{"formula": "rhombohedral TiNb3C2N2", "sg": "R3m, rhombohedral", "case": "Va_{N}^0 defect (next to 3 Nb and 3 Ti), 32-atom simulation cell, with respect to the elemental phases", "xc": "DFT-LDA", "remark": "doubtful: it includes the strain energy of another functional's geometry", "E_f [eV]": 2.32}
{"formula": "hexagonal V4GeSiN2(11-20) surface", "sg": "P-6m2, hexagonal", "case": "film thickness 7.3 Å", "xc": "HSE", "workfunction [eV]": 4.12}
{"formula": "tetragonal Ba2IrPt3Ge4", "sg": "P-4m2, tetragonal", "case": "Cs_{Ba} defect, 1 in every 8 substituted", "xc": "optB88-vdW", "remark": "doubtful: the cells may differ in a second way, such as a distortion that only some of them made, so their differences needn't come from the stated change", "DOS within ~0.4 eV of E_F [states/eV per atom]": 0.554}
{"formula": "Cd5HgSbSe5", "sg": "R3", "case": "far pair", "xc": "GGA-PBEsol", "pair binding energy (negative = bound) [eV]": -0.031}
{"formula": "tetragonal TaAl6(001) surface", "sg": "I4/mmm, tetragonal", "case": "film thickness 14.3 Å", "xc": "r²SCAN", "specific surface energy [J/m²]": 1.25}
{"formula": "tetragonal IrPt", "sg": "I41/amd, tetragonal", "xc": "GGA-PBEsol", "ΔE_f [eV atom⁻¹]": 0.07}
{"formula": "monoclinic Li11MgNi4Ag2", "sg": "Cm, monoclinic", "xc": "HSE", "DOS within ~0.4 eV of E_F [states/eV per atom]": 0.263}
{"formula": "hexagonal Nb6CN5", "sg": "P-6m2, hexagonal", "case": "Sn_{Nb} defect (site 1 of 3), 1 in every 24 substituted", "xc": "r²SCAN+SOC", "DOS within ~0.4 eV of E_F [states/eV per atom]": 0.307}
{"formula": "rhombohedral Ti3AgS6(11-20) surface", "sg": "R-3, rhombohedral", "case": "film thickness 5.8 Å", "xc": "BEEF-vdW", "workfunction [eV]": 5.25}
{"formula": "rhombohedral Hf4ZrC4N", "sg": "R3m, rhombohedral", "case": "Ti_{Zr} defect, 1 in every 4 substituted", "xc": "BEEF-vdW", "remark": "doubtful: it includes the strain energy of another functional's geometry", "substitution energy [eV]": 0.50}
{"formula": "cubic IrPtSi(110) surface", "sg": "F-43m, cubic", "case": "film thickness 9.9 Å", "xc": "r²SCAN", "DOS within ~0.2 eV of E_F [states/eV per atom]": 0.406}
{"formula": "Li5AgO4", "sg": "C2/m", "xc": "HSE", "remark": "doubtful: two programs disagree under PBEsol", "theoretical bandgap [eV]": 3.08}
{"formula": "triclinic SrCl4", "sg": "P-1, triclinic", "xc": "GGA-PBEsol", "theoretical largest gap near E_F [eV]": 2.741, "theoretical HOMO-LUMO gap [eV]": 2.741}
{"formula": "hexagonal LaC8(10-11) surface", "sg": "P6/mmm, hexagonal", "case": "film thickness 9.5 Å", "xc": "DFT-LDA", "remark": "doubtful: it includes the strain energy of another functional's geometry", "specific surface energy [J/m²]": 1.92}
{"formula": "triclinic BaSr3In2Ga2O10", "sg": "P1, triclinic", "xc": "r²SCAN", "remark": "doubtful: it includes the strain energy of another functional's geometry", "formation energy referenced to the Ima2 phases of Ba2InGaO5 and Sr2InGaO5 [meV atom⁻¹]": 3.471}
{"formula": "trigonal Ti6In2N(10-10) surface", "sg": "P-3m1, trigonal", "case": "film thickness 15.3 Å", "xc": "DFT-LDA", "remark": "doubtful: it includes the strain energy of another functional's geometry", "specific surface energy [J/m²]": 1.89}
{"formula": "monoclinic LuCo3", "sg": "C2/m, monoclinic", "case": "Ir_{Co} defect (site 2 of 3), 1 in every 27 substituted", "xc": "GGA-PBEsol", "lattice constant a [Å]": 8.402, "b lattice parameter [Å]": 4.850, "lattice parameter c [Å]": 8.441, "⟨d⟩ from the doped site to its 6 NNs [Å]": 2.471, "change in cell volume per atom [%]": 1.027}
{"formula": "Sc4RhGa3", "case": "(110)-oriented film, thickness ≈ 9 Å", "xc": "GGA-PBEsol", "DOS within ~0.2 eV of E_F [states/eV per atom]": 0.710}
{"formula": "tetragonal Sr2RuRhGe2", "sg": "P-4m2, tetragonal", "case": "Va_{Sr}^0 defect, 24 atoms per supercell", "xc": "HSE", "DOS within ~0.4 eV of E_F [states/eV per atom]": 0.355}
{"formula": "hexagonal ZrCuAl", "sg": "P-62m, hexagonal", "xc": "r²SCAN+D3(BJ)-ATM", "atomic volume [A^3/atom]": 16.3}
{"formula": "orthorhombic Mg2Zn3SSe4", "sg": "Imm2, orthorhombic", "case": "Cu_{Mg} defect (next to 4 Se), 1 in every 10 substituted", "xc": "DD-RSH-CAM", "remark": "doubtful", "theoretical largest gap near E_F [eV]": 3.399}
{"formula": "orthorhombic AgAl", "sg": "Pmmn, orthorhombic", "xc": "TPSS", "DOS within ~0.4 eV of E_F [states/eV per atom]": 0.250}
{"formula": "CuAl2-type iron digermanide", "xc": "PBEsol+DMFT", "largest paramagnetic-state d-shell local moment at long times [μB]": 0.922, "largest unscreened (instantaneous) d-shell local moment [μB]": 1.893}
{"formula": "IrCo8", "sg": "I4/mmm", "xc": "MACE-MPA-0 (machine-learned potential)", "G_VRH [GPa]": 112.2, "Young's modulus (Voigt–Reuss–Hill average) [GPa]": 285.3, "elastic constant C11 [GPa]": 383.2, "elastic constant C12 [GPa]": 87.00, "elastic constant C13 [GPa]": 155.9, "elastic constant C33 [GPa]": 304.4}
{"formula": "trigonal TiNbNi2Zn2(11-20) surface", "sg": "P-3m1, trigonal", "case": "film thickness 8.5 Å", "xc": "r²SCAN+rVV10", "DOS within ~0.2 eV of E_F [states/eV per atom]": 0.869}
{"formula": "tetragonal ZnCdSn6Te8", "sg": "I4/mmm, tetragonal", "xc": "r²SCAN", "DOS within ~0.4 eV of E_F [states/eV per atom]": 0.178}
{"formula": "tetragonal Nb8Rh(110) surface", "sg": "I4/mmm, tetragonal", "case": "film thickness 6.8 Å", "xc": "r²SCAN+rVV10", "specific surface energy [J/m²]": 2.87}
{"formula": "hexagonal Mg2Ni3As", "sg": "P63/mmc, hexagonal", "case": "In_{Mg} defect, 1 in every 12 substituted", "xc": "mBEEF", "remark": "doubtful: it includes the strain energy of another functional's geometry", "substitution energy [eV]": 0.55}
{"formula": "monoclinic WVS2Se2", "sg": "Pm, monoclinic", "case": "S_{i}^0 defect, 24 atoms per supercell", "xc": "r²SCAN+D3(BJ)", "DOS within ~0.4 eV of E_F [states/eV per atom]": 0.243, "spin polarization near the Fermi level [%]": -27.93, "net spin magnetic moment per cell [μB]": 3.604, "highest spin magnetic moment among all atomic sites [μB]": 0.953}
{"formula": "MgCd5S6", "sg": "P3m1", "case": "Se substituting for S (site 2 of 6), 1 in 18", "xc": "DFT-LDA", "remark": "doubtful: it includes the strain energy of another functional's geometry", "substitution energy [eV]": 0.32}
{"formula": "rhombohedral Ca2BiSb", "sg": "R3m, rhombohedral", "case": "Va_{Ca}^0 defect (site 2 of 2), 32-atom simulation cell, with respect to the elemental phases", "xc": "r²SCAN", "E_f [eV]": 2.96}
{"formula": "orthorhombic Cu2SiO3", "sg": "Cmc21, orthorhombic", "case": "Ga_{Si} defect, 1 in every 6 substituted", "xc": "GGA-PBEsol", "remark": "doubtful: the moment doesn't fit the electron count, so bands are partly filled on this k-mesh", "net spin magnetic moment per cell [μB]": 0.511, "highest spin magnetic moment among all atomic sites [μB]": 0.050}